Q: What does PBE0-D3(BJ)//ωB97X-D3(BJ) give for the gas-phase reaction ScBr3 + H2O2 → Sc(OOH)Br2 + HBr (remark: the same calculation in ωB97M-V missed its lab check on transition metals' reaction enthalpies)?
A: The enthalpy change of the reaction at 298 K is -11.6 kJ mol⁻¹.

Task: estimate the PW6B95-D3(BJ)//ωB97X-D3(BJ) result for AlH(CH3)2 + CF3 → Al(CH3)2 + CHF3 (abstraction, gas phase).
Answer: enthalpy change of the reaction at 298 K -85.5 kJ mol⁻¹